Calculated properties

orthorhombic K2CuSb (Cmcm) / the learned potential PET-MAD, at its own relaxed structure and not DFT's / volume V after geometry optimisation with a machine-learned force field: 32.66 Å³/atom / formation energy from a machine learning potential at its own optimized geometries: -0.425 eV per atom / formation energy with respect to competing phases, with relaxations and energies from the same ML interatomic potential: 15 meV/atom
orthorhombic NaSbTeSe (P212121) / r2SCAN+rVV10 / mean atomic volume: 29.0 Å³/atom
tetragonal ZrF4 (I4/mmm) / PBE0 / calculated E_g: 7.65 eV
tetragonal CdMn2O4 (I41/amd), double counting: following, kelvin: 600 / PBEsol+DMFT at 600 K, paramagnetic / DMFT band gap in the paramagnetic phase: 1.9 eV / maximum persistent local magnetic moment along one axis in the paramagnetic state (DMFT): 3.9 Bohr magnetons / maximum instantaneous local moment along a single axis (DMFT): 3.99 Bohr magnetons
Ni2(BO3)(CO3) (P-1) / r²SCAN / net magnetic moment μ: 0.30 μB per atom
rhombohedral RhO(OH) (R3m), no spin / r²SCAN / formation energy from the elements: -0.97 eV per atom
rhombohedral KTbO2 (R-3m) / r²SCAN / mean atomic volume: 16.2 Å³/atom
K2PdBi2 (Cmcm) / HSE06 / calculated E_g: 0.68 eV